Simulation summary

crystal  space group  method  result
CsKU2O7  P4/mmm  r2SCAN  hole effective mass in the ab plane 1.9 m_e; hole effective mass along the c axis 0.76 m_e
AgCuOS  P21/m  r2SCAN  G 22.3 GPa; modulus of elasticity in tension 61.1 GPa; negative ratio of transverse to axial strain 0.37; crystal density 6.00 g/cm3; bulk modulus 72.9 GPa; A^U 5.6